Calculated properties

r²SCAN predicts that Co₆MnHf₂ [#69] has a mean Bader atomic volume of hafnium of 13.3 Å³, a mean Bader atomic volume of manganese of 12.3 Å³ and a mean Bader atomic volume of cobalt of 13.3 Å³.
r²SCAN gives KCr(SeO4)2 [C2/m] a largest sphere-integrated spin magnetic moment of 2.39 Bohr magnetons.
r²SCAN predicts that Al₂La₆GeS₁₄ [#143] has a mean atoms-in-molecules (AIM) charge on La of 1.96 e, a mean atoms-in-molecules (AIM) charge on Al of 2.34 e, a mean atoms-in-molecules (AIM) charge on Ge of 1.44 e and a mean atoms-in-molecules (AIM) charge on S of -1.28 e.
r²SCAN predicts that Zn₂AcPN₄ [#121] has an effective mass of electrons in the (001) plane of 0.27 m_0 and an electron effective mass along the c axis of 0.30 m_0.
r2SCAN+rVV10 gives Au₂NiBa₈ [#12] a cell volume per atom of 49.3 A^3/atom.
r²SCAN gives FeAu5 [C2/m] a theoretical bandgap of 0.00 eV.
HSE06 gives Cs₂SiOSe₂ [#12] a theoretical smallest valence-to-conduction band separation at the same k-point of 3.87 eV and a theoretical band gap with SOC of 3.83 eV.
r2SCAN+U gives V₆Cu₇O₁₉ [#2] an elastic stiffness C45 of 11.9 GPa, an elastic stiffness C46 of 6.4 GPa and an elastic stiffness C56 of -2.2 GPa.